(001) Fr1 Ga1 S2 surface in C2/c, film thickness 5.4 Å
functional: r²SCAN
surface energy: 0.4 J/m²

(100) Nb8 Sn1 surface in I4/mmm, film thickness 9.8 Å
functional: PBEsol
surface energy: 2.7 J/m²

(001) Al4 Cu7 Ga1 surface in P-1, film thickness 6.3 Å
functional: HSE06
remark: doubtful: it includes the strain energy of another functional's geometry
surface energy: 1.0 J/m²

(100) Cu1 Sc1 Se2 surface in C2/m, film thickness 12.5 Å
functional: HSE06
surface energy: 0.3 J/m²

(110) O1 Sc1 Ti1 surface in P4/nmm, film thickness 8.9 Å
functional: LDA+U
remark: doubtful: it includes the strain energy of another functional's geometry
surface energy: 1.6 J/m²

KTlI2 in R-3m, (11-20) surface, 4.9 Å film
functional: LDA
surface energy: 0.2 J/m²

(110) Cu1 Pd2 V1 surface in P4/mmm, film thickness 7.7 Å
functional: LDA
remark: doubtful: it includes the strain energy of another functional's geometry
surface energy: 2.4 J/m²

(0001) Ag3 Te1 surface in P63/mmc, film thickness 9.5 Å
functional: mBEEF
remark: doubtful: it includes the strain energy of another functional's geometry
surface energy: 0.5 J/m²

TiTaSb in I4/mmm, (001) surface, 21.4 Å film
functional: vdW-DF-cx
remark: doubtful: it includes the strain energy of another functional's geometry
surface energy: 1.0 J/m²

(11-20) Cr1 Hf1 N3 Ti1 surface in P3m1, film thickness 9.2 Å
functional: r²SCAN
remark: not the ground state; doubtful: it includes the strain energy of another functional's geometry
surface energy: 2.6 J/m²

(110) B2 Co3 Mn1 surface in Fmm2, film thickness 5.4 Å
functional: HSE06
remark: doubtful: it includes the strain energy of another functional's geometry
surface energy: 2.1 J/m²

(100) Co1 Ni2 Pt3 surface in C2/m, film thickness 6.5 Å
functional: LDA
remark: doubtful: it includes the strain energy of another functional's geometry
surface energy: 2.4 J/m²